Simulation summary

| formula | case | theory | remark | result |
|---|---|---|---|---|
| HfSiO4 on Si(001) | O atom (bonded to 1 Si at 1.75 Å and 2 Hf at 2.09 to 2.17 Å; 1.9 Å from the defect's centre; 1.2 Å into the amorphous HfSiO4 from the interface) at an O vacancy (charge +2; 2.8 Å into the amorphous HfSiO4 from the interface) in a stack | r2SCAN ΔSCF on HSE06 geometries | atoms' shifts narrowly missed their lab check; one small model of the interface; a final state kept from drawing electrons into an empty level | O 1s core-level shift with respect to the mean binding energy in the interior of a-HfSiO4 without the defect 1.29 eV |
| m-hafnia | Sn_Hf-Lu_Hf, charge -1, atom: O with 1 Sn at 2.00 Å, 1 Hf at 2.08 Å and 1 Lu at 2.16 Å, 2.0 Å from the defect | r2SCAN ΔSCF | such values missed their lab check | O 1s XPS chemical shift vs. the equivalent site in the defect-free crystal -0.39 eV; ΔEB(O 1s) relative to the perfect-crystal O site average -0.64 eV; initial-state component of the oxygen 1s XPS chemical shift, referenced to the same crystallographic site in the defect-free host -0.37 eV; final-state relaxation contribution to the O 1s BE shift from the perfect-lattice value at the same site -0.02 eV |